SiH(GeH3)2–OH + H3O⁺(aq) (Si–O acid hydrolysis, SiGe cluster model), 3 extra explicit H2O, [etchant] = 1 M, associative pathway by PBE0-D3(BJ)/SMD//B3LYP-D4 (remark: this method missed its lab check; probably too high, as the hydronium must stay beside the bond) => Gibbs energy of the reactant complex relative to the separated reactants (25 °C) 21.7 kJ/mol, Gibbs energy of the first transition state relative to the separated reactants (Si-O forms and H transfer, 25 °C) 55.8 kJ/mol, Gibbs energy of the intermediate relative to the separated reactants (adduct, 25 °C) 48.5 kJ/mol, Gibbs energy of the second transition state relative to the separated reactants (Si-O breaks and H transfer, 25 °C) 55.6 kJ/mol
the gas-phase protolysis SiBr4 + H2O2 → SiBr3OOH + HBr by ωB97M-V//ωB97X-D3(BJ) (remark: this method missed its lab check on activation energies) => activation enthalpy at 298 K (from separated reactants, singlet path) 87.8 kJ/mol